First-principles data

When gaseous Pt(PF3)4⁻ (doublet, anion of: tetrakis(trifluorophosphine)platinum) is calculated with ωB97X-D3(BJ), the shortest center-to-ligand Pt-P distance is 2.194 angstrom, the largest Pt–P separation between centre and ligand is 2.382 angstrom, the minimum P-Pt-P angle is 104 degrees and the maximum P–Pt–P valence angle is 113 degrees.